DFT results

Compound  Space group  Theory  Result  experiment
orthorhombic AgInS2 (silver indium disulfide)  P2_12_12_1  r²SCAN  density 4.80 g/cm³; cohesive energy 3.33 eV/atom  AgInS2 (laforetite, I-42d): density 4.92 g/cm³
monoclinic Mn3FeNi6  C2/m  r²SCAN  density 8.22 g/cm³; energy above competing phases 106 meV/atom; cohesive energy 4.35 eV/atom; states at Fermi level 0.56 per eV per atom  -
hexagonal Pb3Sn  P6_3/mmc  r2SCAN+rVV10  density 10.44 g/cm³; energy above competing phases 64 meV/atom; cohesive energy 3.13 eV/atom; states at Fermi level 0.51 per eV per atom  -
tetragonal Li2MgTi4Pt4In4  P-42m  r²SCAN  density 9.59 g/cm³; energy above competing phases 11 meV/atom; cohesive energy 4.44 eV/atom  -